Calculations on intermetallic La$_{3}$FeBi (space group P6$_{3}$/mmc, hexagonal) with r2SCAN+rVV10 yield a mean Bader charge on lanthanum atoms of 0.95 e, a mean Bader charge on iron atoms of -1.19 e and a mean Bader charge on bismuth atoms of -1.65 e. Calculations on W2AlB (space group P63/mmc) with r2SCAN yield a mean Bader charge on tungsten atoms of 0.10 e, a mean Bader charge on aluminum atoms of 0.96 e and a mean Bader charge on boron atoms of -1.16 e. Calculations on intermetallic La$_{2}$IrPt (space group P$\bar{3}$m1, trigonal) with r2SCAN yield a mean Bader charge on lanthanum atoms of 1.44 e, a mean Bader charge on iridium atoms of -1.49 e and a mean Bader charge on platinum atoms of -1.40 e. With r2SCAN, we obtain for the lithium bismuth oxide Li$_{6}$Bi$_{2}$O$_{7}$ (space group P2$_{1}$/c, monoclinic) a mean Bader charge on lithium atoms of 0.90 e, a mean Bader charge on bismuth atoms of 2.18 e and a mean Bader charge on oxygen atoms of -1.39 e.